According to GGA-PBE, Ca2Ni12As4P3 (P-6) has a largest local magnetic moment (spin contribution) of 0.000 Bohr magnetons.
According to r²SCAN, ScLaBiFeO6 (R3) (remark: not the ground state) has a largest local magnetic moment (spin contribution) of 3.856 Bohr magnetons.
According to PBE+U, Mg3Co3B4O12 (R3) has a largest local magnetic moment (spin contribution) of 2.720 Bohr magnetons.
At the DFT-LDA level, TiYSc2O6 (R32) shows a largest local magnetic moment (spin contribution) of 0.604 Bohr magnetons.